Calculated properties

Crystal & Symmetry & System & Functional & Remark & Result \\
\hline
Al2In3P2As3 & No. 8 & neutral In-on-Al antisite defect (next to 3 As and 1 P), 30-atom cell & GGA-PBE & - & mean radial shift ⟨Δr⟩ of the defect's first neighbours (negative if inward) 0.144 Å; greatest distance moved by any host atom 0.149 Å \\
ordered Sc0.75Al0.25N & No. 221 & neutral interstitial O atom, 32-atom cell & GGA-PBEsol & doubtful: the moment doesn't fit the electron count, so bands are partly filled on this k-mesh & M_tot per cell 1.832 μ_B; largest on-site spin moment 0.329 μ_B \\